Simulation summary

* dissociation of adsorbed HCOOH into adsorbed COOH and H on CO-precovered Ru(0001) (9.8 CO per nm²), 1.02 nm² cell: RPBE//rev-vdW-DF2 (remark: any barrier to entering the layer is left out) energy of the transition state relative to the gas-phase reactant 1.24 eV
* dissociation of adsorbed HCOOH into adsorbed HCOO and H on CH2CHCH2-precovered Mo(110) (2.7 CH2CHCH2 per nm²), 1.12 nm² cell: optB88-vdW//rev-vdW-DF2 (remark: the same calculation in rev-vdW-DF2 missed its lab check on clean surfaces' barriers; the barrier may be too high, as the path starts above the reactants' lowest state; any barrier to entering the layer is left out) energy of the transition state relative to the gas-phase reactant -0.83 eV
* reaction Rh(cod)(Cp)* → Rh(cyclo[CH2CH2CHCHCH2CHCHCH])(Cp)* + H* on Rh(211), cod: 1,5-cyclooctadiene: RPBE//rev-vdW-DF2 energy of the transition state relative to the gas-phase reactant 0.71 eV